According to DFT-r2SCAN, orthorhombic BiCa$_2$Sb$_2$ (space group Immm) has a volume of 30 Å³/atom.
At the MACE-MPA-0+D3(BJ) (machine-learned potential) level, triclinic BiBr$_2$I$_4$Li$_2$Tl (space group P1) (remark: without LO-TO splitting) shows a highest zone-center phonon of 260 cm-1.